{"compound": "ScTaO4", "space_group": "P21", "system": "(001) surface, 5.1 Å film", "method": "GGA-PBEsol", "ionization potential (IP) [eV]": 4.6}
{"compound": "monoclinic LaYO4(010)", "space_group": "Cm", "system": "4.0 Å slab", "method": "EV93", "ionization potential (IP) [eV]": 4.0}
{"compound": "monoclinic Bi3SbTe6(010)", "space_group": "P2_1/m", "system": "4.3 Å slab", "method": "HSE", "ionization potential (IP) [eV]": 5.3}
{"compound": "Mg2Cd2S3Se", "space_group": "Cm", "system": "(010) surface, 4.1 Å film", "method": "r²SCAN+D3(BJ)-ATM", "ionization potential (IP) [eV]": 6.5}
{"compound": "SrZnCl4", "space_group": "I41/a", "system": "(001) surface, 3.6 Å film", "method": "GGA-PBEsol", "ionization potential (IP) [eV]": 7.5}
{"compound": "Cs2PdSb2", "space_group": "Cmcm", "system": "(010) surface, 22.6 Å film", "method": "GGA-PBEsol", "ionization potential (IP) [eV]": 2.5}
{"compound": "monoclinic rubidium trichlorostannate (RbSnCl3)", "space_group": "P2_1/m", "system": "(100) face, 10.9 Å slab", "method": "r²SCAN", "ionization potential (IP) [eV]": 6.2}
{"compound": "rhombohedral CaPS3", "space_group": "R-3", "system": "2D slab, N = 2 layers", "method": "LDA", "ionization potential (IP) [eV]": 7.0}
{"compound": "ScTiTaO6", "space_group": "P42nm", "system": "(100) surface, 7.1 Å film", "method": "HSE", "ionization potential (IP) [eV]": 8.9}
{"compound": "monoclinic Ge3Se2Te(010)", "space_group": "P2_1/m", "system": "4.0 Å slab", "method": "HSE", "ionization potential (IP) [eV]": 5.5}
{"compound": "monoclinic Al3B5N5P3", "space_group": "Cm", "system": "2D slab, N = 2 layers", "method": "optB88-vdW", "remark": "doubtful", "ionization potential (IP) [eV]": 5.1}
{"compound": "tetragonal Al3AsSb2(100)", "space_group": "I-4m2", "system": "8.5 Å slab", "method": "r²SCAN", "ionization potential (IP) [eV]": 5.1}
{"compound": "monoclinic Be2HgZn3S6(100)", "space_group": "C2", "system": "16.7 Å slab", "method": "LDA", "ionization potential (IP) [eV]": 6.1}
{"compound": "monoclinic At2Br", "space_group": "C2", "system": "2D slab, N = 4 layers", "method": "r²SCAN+D3(BJ)", "ionization potential (IP) [eV]": 6.2}
{"compound": "monoclinic Cs2SrSn2S4(110)", "space_group": "C2/m", "system": "7.9 Å slab", "method": "BLYP", "ionization potential (IP) [eV]": 3.6}
{"compound": "KZnP", "system": "(11-20)-cut slab, thickness t ≈ 10 Å (ordered-cell indices), Cs substitution at the outermost K sites", "method": "HISS", "ionization potential (IP) [eV]": 3.7}
{"compound": "monoclinic InGa2As2Sb(010)", "space_group": "Cm", "system": "10.5 Å slab", "method": "r²SCAN", "ionization potential (IP) [eV]": 5.0}
{"compound": "rhombohedral B4P2AsSb(11-20)", "space_group": "R3m", "system": "8.4 Å slab", "method": "HSE", "ionization potential (IP) [eV]": 5.4}
{"compound": "triclinic SnZnO2(001)", "space_group": "P-1", "system": "13.3 Å slab", "method": "LDA", "ionization potential (IP) [eV]": 5.6}
{"compound": "YZnPS", "system": "sheet", "method": "HSE", "ionization potential (IP) [eV]": 6.7}
{"compound": "tetragonal Cs2PbCl2At2(100)", "space_group": "I4/mmm", "system": "11.3 Å slab", "method": "r²SCAN", "ionization potential (IP) [eV]": 5.4}
{"compound": "orthorhombic ordered InAs0.4Sb0.6(010)", "space_group": "Imm2", "system": "11.2 Å slab", "method": "HISS", "ionization potential (IP) [eV]": 5.3}
{"compound": "rhombohedral Pb3Sn2Se4Te(11-20)", "space_group": "R3m", "system": "8.6 Å slab", "method": "HISS", "ionization potential (IP) [eV]": 5.0}
{"compound": "WSTe", "space_group": "F-43m", "system": "(001) surface, 5.1 Å film", "method": "HSE", "ionization potential (IP) [eV]": 5.0}